First-principles data

When free carriers (electrons) in Ba2V2O7 (barium pyrovanadate) (space group P-1) is calculated with r²SCAN with spin–orbit coupling (remark: The electrons are so heavy that they may hop rather than move in bands, which the calculation assumes), the Seebeck coefficient S at T = 300 K and doping concentration 1e+18 cm⁻³ is -734 μV/K, the Seebeck coefficient S at T = 300 K and doping concentration 1e+19 cm⁻³ is -535 μV/K, the Seebeck coefficient S at T = 300 K and doping concentration 1e+20 cm⁻³ is -337 μV/K and the Seebeck coefficient S at T = 300 K and doping concentration 1e+21 cm⁻³ is -144 μV/K. We ran r2SCAN meta-GGA on Sr3YIrO6 (space group R-3c) and found that its static k value is 13.4. When Ca2Bi2O5 (space group P-1) is calculated with r2SCAN meta-GGA, the theoretical spin-orbit-corrected direct band-gap energy is 3.08 eV. When Sr2Cu2O5 (space group Pbam) is calculated with r2SCAN meta-GGA, the average phonon frequency is 280 cm-1, the Debye temperature θD from the average phonon frequency is 538 K, the maximum phonon gap is 0 cm-1, the zero-point energy correction is 52.1 meV/atom and the constant-volume specific heat (Cv, 298 K) is 0.494 J/g·K. When Al2O3 (alumina) (space group Pbca) (at 600 kelvin) is calculated with r2SCAN meta-GGA, the Λ_median of heat-carrying phonons is 14 nm, the median group velocity of heat-carrying phonons is 6.0 km/s and the median lifetime of heat-carrying phonons is 2.2 ps. We ran r2SCAN meta-GGA on NaGe2N3 (space group Cmc21) and found that its 1D u_rms(Na) at 298 K is 0.099 Å, its 1D u_rms(Ge) at 298 K is 0.056 Å and its 1D u_rms(N) at 298 K is 0.074 Å. We ran r²SCAN+rVV10 on CrMoSe2S2 (space group P-6m2) and found that its net magnetization is 0.00 Bohr magnetons per atom. We ran r²SCAN+rVV10 on CuGaTeSe (space group I212121) and found that its 1D u_rms(Cu) at 298 K is 0.128 Å, its 1D u_rms(Ga) at 298 K is 0.105 Å, its 1D u_rms(Te) at 298 K is 0.099 Å and its 1D u_rms(Se) at 298 K is 0.100 Å. We ran HSE06 with spin–orbit coupling on WMo3Te2Se6 (space group P3m1) and found that its intrinsic thermopower at 600 K is -177 μV/K and its intrinsic thermopower at 900 K is -167 μV/K. When MnPS4 (space group C2/m) (at 300 kelvin) is calculated with r²SCAN+rVV10 (remark: metallic, and in good metals electrons carry most of the heat; the lattice part leaves out scattering by electrons, so may be too high), the a-axis lattice thermal conductivity is 8.7 W m⁻¹ K⁻¹, the lattice contribution to the b-axis thermal conductivity is 25 W m⁻¹ K⁻¹ and the c-axis lattice thermal conductivity is 35 W m⁻¹ K⁻¹. When SrNi(SO4)2 (space group R-3) is calculated with r²SCAN+U, the frequency of the highest phonon mode is 1210 cm-1, the highest LO phonon frequency at Γ is 1202 cm-1, the average phonon frequency is 488 cm-1, the Debye temperature θD from the average phonon frequency is 937 K, the maximum phonon gap is 336 cm-1 and the zero-point energy correction is 90.8 meV/atom. We ran r²SCAN with spin–orbit coupling on electrons in Na2ZnV2O7 (space group P-421m) (remark: The electrons are so heavy that they may hop rather than move in bands, which the calculation assumes) and found that its max. power factor/τ (T = 300 K) is 6.9 ×10¹⁰ W/(m K² s), its max. power factor/τ (T = 600 K) is 5.8 ×10¹⁰ W/(m K² s) and its max. power factor/τ (T = 900 K) is 5.2 ×10¹⁰ W/(m K² s). We ran r2SCAN meta-GGA on Ba3Sc2F12 (space group P4/mbm) and found that its theoretical minimum direct band gap is 6.85 eV. When RbVO2(IO3)2 (space group P-1) (at 300 K) is calculated with r2SCAN meta-GGA, the a-axis lattice thermal conductivity is 1.2 W m⁻¹ K⁻¹, the lattice contribution to the b-axis thermal conductivity is 0.90 W m⁻¹ K⁻¹ and the c-axis lattice thermal conductivity is 0.52 W m⁻¹ K⁻¹. When MgAuO2 (space group Cmmm) is calculated with r²SCAN with spin–orbit coupling (remark: The undoped crystal's own electrons and holes change the coefficient by 10 μV/K or more up to 10²⁰ per cm³ at 300 K, up to 10²⁰ at 600 K and up to 10²¹ at 900 K, and the second set's often at heavier doping and lower temperature too. Those values, of which some even have their sign reversed, hang on the overlap, and on giving electrons and holes the same relaxation time. r2SCAN can close a real gap. HSE06 gives these bands a gap of 0.37 eV), the Seebeck tensor component Scc at 300 K without doping is -21 μV/K, the Seebeck tensor component Scc at 600 K without doping is 6 μV/K and the Seebeck tensor component Scc at 900 K without doping is 34 μV/K. We ran PBEsol with spin–orbit coupling on LaIrGe3 (space group I4mm) and found that its temperature coefficient of resistance (TCR) at 300 K is 0.36 % per K, its resistivity ρ at T = 77 K is 4.6 micro-ohm cm, its 300 K resistivity of a 8 nm line along the most conductive of the three axes is 40 micro-ohm cm, its current-weighted electron mean free path at 300 K is 8.6 nm, its τ_Drude (300 K) is 14 fs and its electronic thermal conductivity from the Wiedemann–Franz law at 300 K is 27 W m⁻¹ K⁻¹. When Ba3Bi2MgO9 (space group P-3m1) is calculated with r²SCAN with spin–orbit coupling (remark: The undoped crystal's own electrons and holes change the coefficient by 10 μV/K or more up to 10²¹ per cm³ at 300 K, up to 10²¹ at 600 K and up to 10²¹ at 900 K, and the second set's often at heavier doping and lower temperature too. Those values, of which some even have their sign reversed, hang on the overlap, and on giving electrons and holes the same relaxation time. r2SCAN can close a real gap. HSE06 gives these bands a gap of 0.74 eV), the intrinsic carrier conc. (T = 300 K) is 1.7e+19 per cm³, the intrinsic carrier conc. (T = 600 K) is 4.3e+19 per cm³ and the intrinsic carrier conc. (T = 900 K) is 8e+19 per cm³. We ran PBEsol with spin–orbit coupling on BaPt5 (space group P6/mmm) and found that its plasma energy ħω_p along a is 3.5 eV and its ħω_p,c is 4.0 eV. When CuGaSiSe4 (space group I-4) is calculated with r2SCAN meta-GGA, the piezoelectric stress coefficient e33 maximized over crystal orientation is 0.07 C/m², the maximum longitudinal piezoelectric coefficient d33* is 1.1 pC/N, the max. piezo charge constant d (shear mode) is 4.4 pC/N, the unsigned hydrostatic piezo coefficient dh is 0.0 pC/N, the maximum g33 over all directions is 12.9 mV m/N and the maximum k_t² is 0.1 %. We ran HSE06 with spin–orbit coupling on free carriers (electrons) in AsSe2 (space group C2/m) and found that its Seebeck coefficient S at T = 900 K and doping concentration 1e+18 cm⁻³ is -550 μV/K, its Seebeck coefficient S at T = 900 K and doping concentration 1e+19 cm⁻³ is -376 μV/K, its Seebeck coefficient S at T = 900 K and doping concentration 1e+20 cm⁻³ is -199 μV/K and its Seebeck coefficient S at T = 900 K and doping concentration 1e+21 cm⁻³ is -90 μV/K. When free carriers (electrons) in TaSiAs (space group P4/nmm) is calculated with r²SCAN with spin–orbit coupling (remark: The undoped crystal's own electrons and holes change the coefficient by 10 μV/K or more up to 10²¹ per cm³ at 300 K, up to 10²¹ at 600 K and up to 10²¹ at 900 K, and the second set's often at heavier doping and lower temperature too. Those values, of which some even have their sign reversed, hang on the overlap, and on giving electrons and holes the same relaxation time. r2SCAN can close a real gap. HSE06 gives these bands no gap), the max. power factor/τ (T = 300 K) is 5.5 ×10¹⁰ W/(m K² s), the max. power factor/τ (T = 600 K) is 3.7 ×10¹⁰ W/(m K² s) and the max. power factor/τ (T = 900 K) is 2.0 ×10¹⁰ W/(m K² s). When TlDySe2 (space group R-3m) (at 600 kelvin) is calculated with r²SCAN+rVV10, the κL along a in a single 100 nm grain is 0.72 W m⁻¹ K⁻¹, the lattice thermal conductivity κL of an individual 100 nm crystallite along the b axis is 0.72 W m⁻¹ K⁻¹ and the lattice thermal conductivity along the c axis within a single 100 nm grain is 0.47 W m⁻¹ K⁻¹. When p-type carriers in ZnIn2SnAs4 (space group I-42m) is calculated with HSE06 with spin–orbit coupling, the Seebeck coefficient S at T = 300 K and doping concentration 1e+18 cm⁻³ is 425 μV/K, the Seebeck coefficient S at T = 300 K and doping concentration 1e+19 cm⁻³ is 239 μV/K, the Seebeck coefficient S at T = 300 K and doping concentration 1e+20 cm⁻³ is 96 μV/K and the Seebeck coefficient S at T = 300 K and doping concentration 1e+21 cm⁻³ is 38 μV/K. We ran r2SCAN meta-GGA on LiNd2HO3 (space group Immm) and found that its lattice vibrational free energy at 50 K is 77 meV/atom, its lattice vibrational free energy at 100 K is 76 meV/atom, its lattice vibrational free energy at 200 K is 67 meV/atom, its lattice vibrational free energy at 298 K is 50 meV/atom, its lattice vibrational free energy at 600 K is -35 meV/atom and its lattice vibrational free energy at 1000 K is -200 meV/atom.